| compound | symmetry | case | lab value | method | remark | result |
|---|---|---|---|---|---|---|
| tetragonal CdHgZn2S4 | I-4, tetragonal | - | - | HSE06 | - | theoretical largest spacing between adjacent energy levels near the Fermi level 2.087 eV; theoretical energy separation between the highest filled and lowest empty states 2.087 eV |
| rhombohedral SrBi2TiO6 | R3, rhombohedral | - | - | HSE06 | - | theoretical largest spacing between adjacent energy levels near the Fermi level 3.998 eV; theoretical energy separation between the highest filled and lowest empty states 3.998 eV |
| wurtzite GaN | P63mc, hexagonal | - | band gap 3.44 eV (2H, direct) | sX-LDA | - | theoretical largest spacing between adjacent energy levels near the Fermi level 2.863 eV; theoretical energy separation between the highest filled and lowest empty states 2.863 eV |
| monoclinic Ga6NP2As3 | C2, monoclinic | - | - | MS1 | - | theoretical largest spacing between adjacent energy levels near the Fermi level 0.650 eV; theoretical energy separation between the highest filled and lowest empty states 0.650 eV |
| Cu2CdSiSe4 | Pmn21 | C substituting for Se (site 2 of 3), 1 in 16 | - | HSE06 | doubtful | theoretical largest spacing between adjacent energy levels near the Fermi level 1.192 eV; M_tot per cell 0.000 Bohr magnetons |
| chalcopyrite CuInS2 | - | Tl substitutional on In (TlIn), 10% Tl doping | undoped CuInS2 (tetragonal, I-42d): band gap 1.5 eV (direct) | HSE06 | - | theoretical largest spacing between adjacent energy levels near the Fermi level 1.134 eV; theoretical energy separation between the highest filled and lowest empty states 1.134 eV |
| calcite-type FeBO3 | R-3c | neutral O interstitial, 40-atom cell | - | r2SCAN50 | - | theoretical largest spacing between adjacent energy levels near the Fermi level 8.042 eV; theoretical energy separation between the highest filled and lowest empty states 8.042 eV; M_tot per cell 0.000 Bohr magnetons; highest spin moment of any atom 4.452 Bohr magnetons |
| GaAlS3 | - | neutral Ga antisite on the Al site (GaAl) in a sheet, supercell of 20 atoms | - | mTASK | - | theoretical largest spacing between adjacent energy levels near the Fermi level 3.508 eV; theoretical energy separation between the highest filled and lowest empty states 3.508 eV |